hexagonal TiAlY3S7 (P6_3, #173) / r²SCAN (remark: may be too low, without LO-TO splitting) / maximum phonon frequency 484 1/cm
cubic TaAgBa2O6 (Fm-3m, #225) / r²SCAN / maximum phonon frequency 777 1/cm / centroid of the phonon DOS 271 1/cm / Debye temperature from the mean lattice vibrational frequency 519 K / largest phonon band gap 89 1/cm / zero-point energy 50.3 meV atom⁻¹ / specific heat at constant volume at 298 K 0.319 J/(g K)
monoclinic CrBiCa2O6 (P2_1/m, #11) / r2SCAN+U / maximum phonon frequency 669 1/cm / centroid of the phonon DOS 323 1/cm / Debye temperature from the mean lattice vibrational frequency 621 K / largest phonon band gap 0 1/cm / zero-point energy 60.2 meV atom⁻¹ / specific heat at constant volume at 298 K 0.457 J/(g K)
monoclinic CdAg2SiTe3S (Cm, #8) / r2SCAN+rVV10 / maximum phonon frequency 480 1/cm / maximum longitudinal phonon frequency at the Gamma point 480 1/cm / centroid of the phonon DOS 143 1/cm / Debye temperature from the mean lattice vibrational frequency 275 K / largest phonon band gap 106 1/cm / zero-point energy 26.6 meV atom⁻¹